DFT results

formula, method, remark, result
YN (100)/HoN (100) heterostructure, r2SCAN+rVV10 with HSE06 band edges, 4f levels left out, valence band offset (YN relative to HoN) -0.0702 eV; conduction band offset (YN relative to HoN) 0.165 eV
"hexagonal GaN (10-10)/NaNO3 (10-14) heterostructure, coincidence cell 2", r2SCAN+rVV10 with HSE06 band edges, -, valence band offset (GaN relative to NaNO3) 2.38 eV; conduction band offset (GaN relative to NaNO3) 0.451 eV
Fm-3m Ag(100) on I41/amd HfSiO4(110), r2SCAN+rVV10 with HSE06 band edges, this method failed a lab check: a barrier's change between two metals on one substrate, electron injection barrier 2.07 eV; hole injection barrier 5.22 eV
Rh3Ta on amorphous Al2O3, r²SCAN, a learned potential made the glass; this method failed a lab check: effective work function on HfO₂, "effective gate work function φm,eff 4.56 eV"
NaF (100)/Te (10-10) heterostructure, r2SCAN+rVV10 with HSE06 band edges, -, valence band offset (NaF relative to Te) -3.87 eV; conduction band offset (NaF relative to Te) 4.56 eV
"Ru (10-11) on a cubic C (100) substrate, coincidence cell 4", r2SCAN+rVV10, this method failed a lab check: work of separation, work of separation per unit area 4.81 J/m2
Rh (100) on a SrRuO3 (010) substrate, r2SCAN+rVV10, -, work of separation per unit area 3.30 J/m2; shortest interatomic distance across the interface 1.94 angstrom; contact potential difference Φ(Rh) − Φ(SrRuO3) 0.397 eV
Nb4AlC3 (0001) on a Zr3N4 (100) substrate, r2SCAN+rVV10, this method failed a lab check: work of separation, work of separation per unit area 3.27 J/m2
Mo (111) on a BaF2 (111) substrate, r2SCAN+rVV10, -, shortest interatomic distance across the interface 2.13 angstrom; interface dipole Δ 1.51 eV
Pt contact to BP (001), r²SCAN, -, interfacial energy per unit area (γ_int) -0.637 J/m2
MgCl2 (0001)/RuSb2 (110) heterostructure, r2SCAN+rVV10 with HSE06 band edges, -, valence band offset (MgCl2 relative to RuSb2) -4.16 eV; conduction band offset (MgCl2 relative to RuSb2) 2.32 eV
"SmRh (100) on a BAs (100) substrate, coincidence cell 2", r2SCAN+rVV10, this method failed a lab check: work of separation, work of separation per unit area 4.24 J/m2